With HSE06, we obtain for Fe on In's site in bixbyite In2O3 (space group Ia-3) (charge +1, spin 2, on the In site with 6 O at a mean 2.19 Å, about C2 symmetry, nucleus: In with 6 O at 2.12 to 2.29 Å, 3.33 Å from the atom with the most spin, mean of 2 alike) (remark: the isotropic part lacks core polarization) an isotropic ¹¹⁵In hyperfine coupling a of 15.5 MHz and an axial ¹¹⁵In hyperfine coupling b (A∥ = a + 2b) of 1.12 MHz. With r2SCAN on HSE06 geometries, we obtain for the (Zn_Ga + Mg_Zn) complex in InGaZnO4 (space group P2/m) (Ga and Zn ordered in rows, charge 0, spin 1/2, about C1 symmetry, nucleus: In with 6 O at 2.16 to 2.21 Å, 4.61 Å from the atom with the most spin) (remark: the isotropic part lacks core polarization) an isotropic ¹¹⁵In hyperfine coupling a of -12.6 MHz and an axial ¹¹⁵In hyperfine coupling b (A∥ = a + 2b) of 0.43 MHz.